Calculations on C8MoSi4Ti3 (space group No. 160) (at 6 GPa) with optB88-vdW yield a DOS within ~0.4 eV of E_F of 0.235 states/eV per atom.

With r2SCAN meta-GGA, we obtain for DyNiSb (space group No. 216) a DOS within ~0.4 eV of E_F of 1.442 states/eV per atom, a spin polarization near the Fermi level of -92.49 % and a highest spin magnetic moment among all atomic sites of 4.809 Bohr magnetons.

With HLE17, we obtain for Cr2N8Sr3 (space group No. 166) (remark: doubtful: the average over energy may be far from the value at the Fermi level itself, and can even change the other way) a DOS within ~0.4 eV of E_F of 0.124 states/eV per atom.

Calculations on C2CrN2Nb3 (space group No. 156) (ferromagnetic order) with v2-sregTM yield a DOS within ~0.4 eV of E_F of 0.422 states/eV per atom, a spin polarization near the Fermi level of 6.16 % and a highest spin magnetic moment among all atomic sites of 1.792 Bohr magnetons.

With r2SCAN meta-GGA, we obtain for B2Mn5 (space group No. 15) (under uniaxial strain of +1% in the [010] direction) a DOS within ~0.4 eV of E_F of 0.560 states/eV per atom, a spin polarization near the Fermi level of -27.53 %, a highest spin magnetic moment among all atomic sites of 3.300 Bohr magnetons, an energy relative to the unstrained structure of 1.968 meV atom⁻¹ and a stress along the uniaxial loading direction (positive for tension) of 3.130 GPa.

Calculations on Ni4V2Ge5 (space group Ibam) (+2% uniaxial strain along [100]) with r2SCAN+rVV10 yield a DOS within ~0.4 eV of E_F of 0.642 states/eV per atom.

Calculations on AuIn4La12Pd (space group No. 189) (biaxial ε_∥ = -2.25%, (0001) plane) with BEEF-vdW yield a DOS within ~0.4 eV of E_F of 1.454 states/eV per atom, an energy relative to the unstrained structure of 3.980 meV atom⁻¹ and a direction-averaged in-plane stress σ_ip (positive for tension) of -1.006 GPa.

With PBEsol+SOC, we obtain for Au3C6KN6Pt (space group No. 149) (remark: doubtful: a missing or small moment may come from starting with too little spin, or none) a DOS within ~0.4 eV of E_F of 0.331 states/eV per atom.

Calculations on Ge5CdSe4Te2 (space group Pmm2) with r2SCAN meta-GGA yield a DOS within ~0.4 eV of E_F of 0.323 states/eV per atom.

With DFT-LDA, we obtain for AlAs3BIn (space group No. 156) (P3m1 atomic arrangement with 33% mixed pairs) a DOS within ~0.4 eV of E_F of 0.071 states/eV per atom.

With DFT-LDA, we obtain for As4MoNb (space group No. 10) a DOS within ~0.4 eV of E_F of 0.374 states/eV per atom.

With vdW-DF, we obtain for C3Te2 (space group No. 64) (at 8 GPa) a DOS within ~0.4 eV of E_F of 0.395 states/eV per atom.